{"formula": "rocksalt lead monoselenide", "case": "(001) slab, 12.3 Å film", "xc": "GGA-PBEsol", "conduction band minimum below the vacuum level [eV]": 3.61, "experimental value": "PbSe (Fm-3m): electron affinity = 4.2 eV"}